Q: What does PBEsol give for a (101)-oriented tetragonal Ga₂Co₄Mn₂C surface (space group I4/mmm, No. 139) (16.8-Å-thick slab)?
A: The surface energy is 2.23 J/m2.

Q: What does r2SCAN give for the W_V defect in trigonal VTi₃C₂P₂ (space group P3m1, No. 156) (substituted fraction x = 1/4)?
A: The lattice constant a is 3.162 Å, the lattice constant c is 11.31 Å, the mean distance from the doped site to its 3 nearest neighbours is 2.146 Å and the change in volume per atom is 0.706 %.